Within DFT-HSE06, Mg on Hf's site next to Ta on Hf's site in HfO2 in Pca21 (charge -2, spin 1/2, about C1 symmetry, nucleus: O with 1 Ta at 2.03 Å and 2 Hf at 2.11 to 2.15 Å, 2.03 Å from the atom with the most spin) (remark: the electron may be partly the host's own) is found to have an isotropic ¹⁷O hyperfine constant A_iso of 3.68 MHz, a ¹⁷O anisotropic HFCC A_aniso (A∥ = A_iso + 2A_aniso) of -4.43 MHz, a quadrupolar coupling constant χ of oxygen-17 of 2.54 MHz, an asymmetry parameter η of 0.31, a net unpaired spin inside the atomic Voronoi polyhedron of 0.045 electrons and a p contribution to the site's PAW-sphere spin magnetisation of 0.007 electrons.
a 6-atom Co cluster on α-cristobalite SiO2(101) with 2.4 OSiMe3 and 2.4 OH per nm² (lowest heaped or upright form) was studied in r2SCAN+rVV10 (remark: may include a change of the surface itself; an atom lies within the surface), where its min. d(Co–Co), intracluster equals 2.23 Å, its d_min to surface H equals 2.02 Å, its cluster charge by Bader (QTAIM) partitioning equals 0.24 e, its total Hirshfeld spin moment of the cluster equals 13.7 μ_B and its E_adh (vs. isolated cluster at its as-adsorbed geometry, positive if bound) equals 1.29 eV.